trigonal MgPbSe2 (P3m1) / PET-OMat-S (machine-learned potential) / enthalpy of formation -0.78 eV atom⁻¹
trigonal Pb2Si3C3Sn2 (P3m1) / optB88-vdW (remark: doubtful: it includes the strain energy of another functional's geometry) / enthalpy of formation 0.40 eV atom⁻¹
trigonal Ge2Ga2S5 (P-3m1) / DFT-LDA / enthalpy of formation -0.59 eV atom⁻¹
orthorhombic HfTi2SiO8 (Pmm2) / revTPSS (remark: doubtful: it includes the strain energy of another functional's geometry) / enthalpy of formation -2.99 eV atom⁻¹